With r2SCAN+rVV10, we obtain for tetragonal (P42/nmc) Hf0.5Zr0.5O2 with Sc on 6.25% of the cation sites and compensating vacancies on 1.56% of the O sites (clamped to the polar phase's (111) plane at +2% biaxial strain, in its own lowest orientation, one quasi-random Hf15Zr15Sc2O63 cell) (remark: the tetragonal cell is distorted, and is tetragonal only on average) an ECN of Sc of 6.0, an average bond distance of Sc to its bonded neighbors of 2.135 Å, an ECN of Hf of 6.6, an average bond distance of Hf to its bonded neighbors of 2.134 Å, an ECN of Zr of 6.4 and an average bond distance of Zr to its bonded neighbors of 2.146 Å.
Calculations on a surface Si atom (bonded to O and 2 Si, and to O of the adsorbate; 1.5 Å below the adsorbate-free surface's top heavy atom) beside reacted MoO2Cl2 (inserted into a surface Si-Si bond) on Si(100)-(2×1), with one OH and one H on each dimer, and every OH on the same side of the row (coverage 0.85 per nm²) with HSE06 ΔSCF on r2SCAN+rVV10 geometries (remark: its lab check passed, but had no case like this; other products may be lower) yield an E_B(Si 2p3/2) (adsorbate-free surface E_vac = 0, calibrated to one experimental line) of 105.47 eV and a Si 2p3/2 BE shift from the substrate signal of 1.79 eV.
With CCSD(T)//ωB97X-D3(BJ), we obtain for the gas-phase EI fragmentation pathway Mo(CO)₂(N₂) + e⁻ → [Mo(CO)₂]⁺ + N₂ + 2e⁻ (remark: not checked against measurements; some of this molecule's thresholds have a large triples correction) a thermodynamic threshold energy at 0 K of 8.07 eV.
With B3LYP-D4/C-PCM with no outer waters, we obtain for aqueous [MoCl3(H2O)3] (octahedral, quartet) an internuclear distance of the Mo–Cl bond of 2.418 Å and a d(Mo–OH2) of 2.212 Å.
Calculations on a surface Ti atom (bonded to H and 8 Si; level with the adsorbate-free surface's top heavy atom) beside reacted SiHMe3 (split into C3H9Si (on Si and Ti) and H (on Si and Ti)) on bare C54-TiSi2(001) (coverage 0.64 per nm²) with r2SCAN+rVV10 (remark: the thin slab distorts; the surface is metastable, as it has a lower form; other products may be lower) yield a bond length d(Ti-H) of 1.96 Å, a smallest bonded Ti–Si distance of 2.55 Å and a largest bond length d(Ti–Si) of 2.95 Å.
Calculations on Mo⁺ production in the gas phase through e⁻ + MoBr → Mo⁺ + Br + 2e⁻ with PBE0-D3(BJ)//ωB97X-D3(BJ) (remark: not checked against measurements; includes a large, rough spin-orbit shift) yield a thermodynamic threshold energy at 0 K of 10.40 eV.
With r2SCAN+rVV10, we obtain for polar orthorhombic (Pca21) Hf0.5Zr0.5O2 with Ga on 6.25% of the cation sites and compensating vacancies on 1.56% of the O sites ((111) film at +1% biaxial strain, one quasi-random Hf15Zr15Ga2O63 cell, single domain, axis 1 the long one and 3 along the polarization as counted from fluorite) a clamped-ion piezoelectric stress constant e33 of 0.57 C/m2, an internal-strain contribution to the piezoelectric constant e33 of -1.79 C/m2 and a clamped-ion C33 of 433 GPa.
With PBE0-D3(BJ)//ωB97X-D3(BJ), we obtain for the gas-phase dissociative ionization e⁻ + SiFI2 → SiI2 + F⁺ + 2 e⁻ (remark: not checked against measurements) a thermodynamic threshold energy at 0 K of 22.11 eV.
With r2SCAN on r2SCAN+rVV10 geometries, we obtain for an N atom (bonded to 3 Mo of the surface) of adsorbed atomic N on bare Mo(110) slab (coverage 0.89 per nm²) a ground-state q_Bader(N) of -1.25 e, an atoms-in-molecules (AIM) charge on N with the core vacancy present and its charge counted of -1.16 e and an extra electrons in the adsorbate's Bader volumes with the core hole relative to the ground state (overestimate of charge transfer) of 0.92.
Calculations on antipolar orthorhombic Pbca Hf₀.₅Zr₀.₅O₂ with a magnesium cation fraction of 3.12% and a compensating oxygen-vacancy concentration of 1.56% of O sites (clamped to the polar phase's (111) plane at +1% biaxial strain, in its own lowest orientation, one quasi-random Zr16Hf15MgO63 cell) with r²SCAN (remark: not checked against measurements) yield a smallest of the three pseudocubic lattice parameters of 5.059 Å, an intermediate pseudocubic lattice parameter of 5.107 Å and a longest edge of the pseudocubic cell of 5.279 Å.
Calculations on H2 adsorbed on Rh(111) (clean surface) (0.99 nm² cell) with r2SCAN+rVV10 (remark: r2SCAN+rVV10's magnetism here may be an artefact; the adsorbed molecule has a nearly broken bond) yield a shortest distance from the molecule's H to the surface's Rh of 1.63 Å, a greatest lengthening of any hydrogen–hydrogen bond in the molecule upon adsorption of 31 % and a Bader net charge of the adsorbate of 0.01 e.
Calculations on a vacancy of O next to interstitial H in bixbyite In2O3 (Ia-3) (charge +1, C1 symmetry, local vibrational mode: the highest of 3) with PBEsol at r2SCAN's lattice (remark: the H fills the vacancy) yield a vibrational frequency in the harmonic approximation of 1022 cm-1.